DFT results

r²SCAN gives Fe3 Ga1 Ni12 [P4/mmm, tetragonal] a computed band gap of 0.0 eV.
r2SCAN+U predicts that Cl18 In2 Nb6 V1 [R-3, rhombohedral] has an elastic constant (C15) of -5.1 GPa.
r²SCAN predicts that Mg1 Sc2 Si2 [P4/mbm, tetragonal] has a colour CIELAB (L*) of 76, a colour CIELAB (a*) of -1, a colour CIELAB (b*) of 4 and a colour CIELAB (C*) of 4.
HSE gives PdP2 [Pa-3] a computed band gap of 0.4 eV. In the lab, PdP2 (C2/c) shows a band gap of 0.65 eV.